DFT results

Calculations on CsV$_3$O$_6$(TeO$_3$)$_2$ (P6$_3$) with DFT-HSE06 yield a calculated band gap of 4.13 eV. Calculations on Mn$_5$Ru intermetallic (Cmmm) with DFT-r2SCAN yield a calculated band gap of 0.00 eV. Calculations on wurtsalt ZnZrN$_2$ with DFT-HSE06 yield a calculated band gap of 3.21 eV. With r2SCAN+rVV10, we obtain for C4H10I3NOPb (P212121) a calculated band gap of 3.41 eV. Calculations on V$_5$B$_2$Sb (I4/mcm) with DFT-r2SCAN yield a calculated band gap of 0.00 eV. With DFT-HSE06, we obtain for Ra2CeAmO6 (Fm-3m) a calculated band gap of 2.65 eV. Calculations on Sr2ZnBiAs (P21/m) with DFT-HSE06 yield a calculated band gap of 0.65 eV. Calculations on rubidium strontium tantalum oxide (Rb$_2$SrTa$_2$O$_7$) (I4/mmm) with DFT-r2SCAN yield a calculated band gap of 2.61 eV. With DFT-HSE06, we obtain for K$_2$AgSbS$_4$ (Pnn2) a calculated band gap of 2.20 eV. With DFT-r2SCAN, we obtain for V$_2$Pd$_9$Sn intermetallic (P4/mmm) a calculated band gap of 0.00 eV. Calculations on yttrium chromium tin oxide (YCrSnO$_6$) (Cc) with DFT-HSE06 yield a calculated band gap of 1.71 eV. With DFT-HSE06, we obtain for potassium thallium iodide (KTlI$_2$) (R$\bar{3}$m) a calculated band gap of 3.75 eV. Calculations on BaSr$_3$Ca$_{12}$ intermetallic (P4/mmm) with DFT-r2SCAN yield a calculated band gap of 0.00 eV. With DFT-HSE06, we obtain for Cs2K3NaCl6 (C2/m) a calculated band gap of 6.25 eV. With DFT-HSE06, we obtain for Cs$_2$Li$_2$TeSe (P4mm) a calculated band gap of 3.09 eV. With GW (G0W0 from r2SCAN), we obtain for barium titanium oxide (Ba$_4$Ti$_3$O$_{10}$) (I4/mmm) a calculated band gap of 3.43 eV. Calculations on TcHICl$_6$ (P1) with DFT-HSE06 yield a calculated band gap of 2.50 eV. Calculations on magnesium pyroborate (P2$_1$/c) with DFT-HSE06 yield a calculated band gap of 7.25 eV. Calculations on YCuOS (P4/nmm) with DFT-r2SCAN yield a calculated band gap of 1.95 eV. Calculations on Sc$_2$Zn$_{15}$In$_2$ intermetallic (R$\bar{3}$m) with DFT-r2SCAN yield a calculated band gap of 0.00 eV. Calculations on C$_{22}$H$_{20}$Mn$_2$N$_4$O$_{12}$P$_2$ (P$\bar{1}$) with DFT-HSE06 yield a calculated band gap of 3.03 eV. Calculations on NaScH$_2$P$_2$O$_8$ (Cc) with DFT-r2SCAN yield a calculated band gap of 5.59 eV. With GW (G0W0 from r2SCAN), we obtain for antiperovskite Ca$_3$BiN (Pm$\bar{3}$m) a calculated band gap of 1.41 eV. Calculations on HoAsSe (Pnma) with DFT-HSE06 (remark: 4f levels left out) yield a calculated band gap of 0.00 eV.